Nb0.5Sc0.5B2 in P6/mmm, random alloy by DFT (r2SCAN) → E_form -0.95 eV/atom
monoclinic IGZO in P2/m, pair made of substitutional N on the O site and substitutional N on the O site, an ordered alloy by DFT (r2SCAN) → lowest energy found relative to the nearest-neighbour configuration for defects 4.22 Å apart in charge state -2 0.11 eV, lowest energy found relative to the nearest-neighbour configuration for defects 4.41 Å apart in charge state -2 0.06 eV
10H-silicon carbide in P3m1, Si monovacancy, site 1b at 1/3 2/3 0.1 by r2SCAN with HSE06 band edges → transition level ε(+2/+1) measured down from the CBM 1.59 eV, transition level ε(-1/-2) measured from the VBM 2.49 eV, transition level ε(-1/-2) measured down from the CBM 0.41 eV
CoP2 in P21/c, (010) surface, ending in P over Co, from the bulk band edges by DFT (r2SCAN) → electron affinity (EA) 5.07 eV
monoclinic LaEr3S6(30-1) surface in P21/m, top layer 2 S, then S, from the bulk band edges by hybrid DFT (HSE06) (remark: 4f levels left out) → electron affinity (EA) 4.83 eV
SrZnO2 in Pnma, (101) surface, ending in Zn over Sr and O by DFT (r2SCAN) → calculated E_g,surf 2.51 eV
SrIn4 in I4/mmm, dilute Ga solute by DFT (r2SCAN) (remark: it replaces In; with a chemical potential of -0.09 eV for the replaced atom) → enthalpy of dissolution of the solute from its elemental form -0.09 eV
monoclinic InSbSe in Cm, substitutional Br on the Se site, site 2a at 0.89 0 0.22 by hybrid DFT (HSE06) (remark: further charges may be stable) → transition level ε(+1/-1) measured from the VBM 1.39 eV, transition level ε(+1/-1) measured down from the CBM 0.12 eV
monoclinic ordered CuInTe1.5S0.5(001) surface in C2, top layer a half-occupied layer of Te, then Cu by r2SCAN+rVV10 → calculated E_g,surf 0.43 eV
Cu2CdSi0.625Ge0.375S4 in Pmn21, random alloy by DFT (r2SCAN) → average volume per atom 19.4 A^3/atom
β-MgMoO4 in C2/m, Mg vacancy, site 4g at 0 0.18 0 by r2SCAN with HSE06 band edges (remark: further charges may be stable) → number of unpaired electrons per defect of charge +3 1, number of unpaired electrons per defect of charge +2 2, number of unpaired electrons per defect of charge 0 0.00, number of unpaired electrons per defect of charge -1 1, number of unpaired electrons per defect of charge -2 0.00
tetragonal MgPd4Cu3(001) surface in P4/mmm, top layer 2 Pd, then 2 Cu by DFT (r2SCAN) → vacuum work function 4.61 eV
Ca5As3 in P63/mcm, (0001) surface, ending in half a plane of Ca over Ca3As3 by r2SCAN+rVV10 → directionally averaged tensile surface stress -0.1 N/m
rhombohedral Ba2MgC6O6N6 in R-3, H at an interstitial site, in the growth that favours it most by r2SCAN with HSE06 band edges → E_form at the VBM (q = +1) -1.73 eV, E_form at the VBM (q = 0) 2.64 eV, E_form at the VBM (q = -1) 5.85 eV
CsCl-type LaCd(100) surface, top layer a half-occupied layer of Cd, then La by DFT (r2SCAN) → Cd surface-atom displacement along the outward normal, referenced to the slab center -0.06 Å
tetragonal Ag2CdSiTe4 in I-42m, Si monovacancy by r2SCAN+rVV10 with HSE06 band edges (remark: further charges may be stable) → number of unpaired electrons per defect of charge +2 0.00, number of unpaired electrons per defect of charge -3 1